DFT results

Au2AgIn [Fm-3m] by r2SCAN meta-GGA → theoretical band gap with spin-orbit coupling 0.00 eV
TiTaGaN [P-6m2] by r2SCAN meta-GGA → theoretical band gap with spin-orbit coupling 0.00 eV
UPd₂Si₂ [I4/mmm] by r2SCAN meta-GGA → theoretical band gap with spin-orbit coupling 0.00 eV [experiment: band gap = 0 eV (ThCr2Si2 type, a metal, no gap)]
Ac2MgCrO6 [P21/c] by HSE06 hybrid DFT → theoretical band gap with spin-orbit coupling 2.49 eV
LaScPt₂Sn₂ [P-3m1] by r2SCAN meta-GGA → theoretical band gap with spin-orbit coupling 0.00 eV
CaRhIrAl2 [P4/nmm] by r2SCAN meta-GGA → theoretical band gap with spin-orbit coupling 0.00 eV
K₃ZnNp₂O₉ [P-3m1] by r2SCAN meta-GGA → theoretical band gap with spin-orbit coupling 0.00 eV
Ba3Pd2Sn3 [Cmcm] by r2SCAN meta-GGA → theoretical band gap with spin-orbit coupling 0.00 eV